According to PBEsol, Sn2LaNaO6 [I-42m, no. 121] (remark: doubtful) has a mh* (harmonic average over directions) of 1.528 mₑ.